formula & space group & method & compression modulus [GPa] \\
\hline
Ta$_{2}$Ti$_{2}$Ru & No. 139 & GGA-PBEsol & 183 \\